low-density amorphous structure of InGaZnO4 at 4.75 grams per cubic centimetre, mean spectrum of 8 random O atoms, defect-free, melt-quenched sample 6, broadened by 1 eV, energy scale aligned to the experimental peak of ZnO | r2SCAN with half a core hole (remark: such values missed their lab check; a learned potential made the glass) | E_onset (O K-edge, σ = 0.25 Mb) 531.49 eV | normalized first moment of the O K-edge XAS spectrum over 528–548 eV 538.71 eV | photon energy of the 1st of 2 absorption maxima at the oxygen K edge 533.9 eV | O K-edge XAS peak position (peak 2 of 2) 538.8 eV